With r²SCAN+rVV10, we obtain for Mo3PN4 in R3m a V/N of 11 Å³ per atom.
Calculations on Mn3BeB16 in P2/m with r2SCAN yield a V/N of 7 Å³ per atom.
With r2SCAN, we obtain for Ca2RuIn in Fm-3m a V/N of 24 Å³ per atom.
With r2SCAN, we obtain for Rh2Si3Bi in #166 a V/N of 18 Å³ per atom.
With r2SCAN, we obtain for FeCo2RhPd2 in #38 a V/N of 13 Å³ per atom.
With r2SCAN, we obtain for Hf3In2Ga in #107 a V/N of 21 Å³ per atom.
Calculations on ScTi14FeC15H in #119 with PBEsol yield a V/N of 10 Å³ per atom.
With PBEsol, we obtain for Mo2Re2H3 in #55 a V/N of 9 Å³ per atom.